single Ge vacancy in the near-interface region of GeO2 on (001)-oriented Ge, 3.5 Å into the Ge from interface 1, at a site bonded to 4 Ge by HISS (remark: one site in one model; a nearby site is lower; a lower state of another sort isn't counted; not converged with the cell's size; the same calculation in HSE06 missed its lab check) => trap energy E_T − E_V for the -1/-2 transition, referenced to the Ge valence band 0.55 eV
B at the (20-21)[1-210] symmetric tilt grain boundary in hcp Ru, interstitial, 1.39 solute atoms per nm² by r²SCAN + Landauer transport (remark: this method missed its lab check on pure metals' clean boundaries; may not be converged) => segregation-induced change in GB specific resistance -0.018 fΩ m², resistance–area product (RA) 0.448 fΩ m², mean electron reflectance 40.2 %, area-normalized Landauer conductance 0.8979 ×10¹⁵ S/m²
bare (10-10) face of hexagonal wurtzite ZnO, etch step (*Br)2(*O)2(*OH)Zn → the surface without it + ZnBr2(g) (ZnBr2 leaving; once the site has reacted with 2 HBr), 1.34 nm² cell by rev-vdW-DF2//r²SCAN+rVV10 (remark: not checked against measurements; it's only for a move to another site) => E_rxn to the adsorbed product state 0.13 eV
the reaction SiBrCl* → SiBr* + Cl* on Sc/Si-terminated ScSi(010) (axes c < a < b) by rev-vdW-DF2 (remark: the barrier may be far too high, as the path may not begin at the reactant's lowest pose; the saddle is mainly another motion than the bond's breaking) => Cl–Si distance in the transition state, breaking bond 2.20 Å, TS imaginary mode frequency with a frozen slab (absolute value) 48 cm-1, net QTAIM charge on the adsorbate in the transition state -1.26 e, ZPE difference between transition state and initial state 0.00 eV
α-cristobalite SiO2(101) with a single-silanol density of 4.9 nm⁻², band of the Si-O stretch of OH bonded to Si (mixed with the wag of SiH2 bonded to N and O; the lower in wavenumber of 2 such; 2 modes per cell) at the reacting site after the step O-SiMe3* + SiH2(NEt2)2 → O-SiH2(NEt2)* + SiMe3(NEt2) (earlier: SiMe3(NMe2) binds at O-H and loses NMe2 as HNMe2), 1.6 nm² cell by r²SCAN+rVV10 (remark: such values missed their lab check in r2SCAN+rVV10; the product may have lower forms) => mean harmonic wavenumber weighted by IR intensity 913 cm-1
monoclinic ZrO2 (space group P21/c), Co_i migration, path: the lowest for long-range travel along one line, charge +2 by HSE06 (remark: a change of spin could lower the barrier; a rival form or path lies close; the supercell may bias an open shell's anisotropy; not checked against measurements) => slope of migration energy vs. tensile biaxial strain in the (001) plane -108 meV/%, strain derivative of the migration barrier for uniaxial stress along [100] (tensile strain positive) 2 meV/%
SiH4* dissociation into SiH3* and H* on Si-terminated TaSi2(10-12) with 7.9 preadsorbed Br atoms per nm², 1.53 nm² cell by rev-vdW-DF2 (remark: not checked against measurements; the surface itself rearranges; it may split as it lands; an adsorbed state may be short-lived; the layer has a lower arrangement that the search missed; may include a further rebuilding of the surface) => surface reaction energy ΔE, each adsorbate in its own cell 0.57 eV
rutile GeO2 (space group P42/mnm), N on O's site, neutral, 1 unpaired electron by PBEsol (partly with r²SCAN force constants) + T-matrix (remark: not checked against measurements; leaves out scattering by the defect's spin or reorientation) => lowest resonant phonon-scattering frequency, sharp or broad, from the scattering phase shifts 10 THz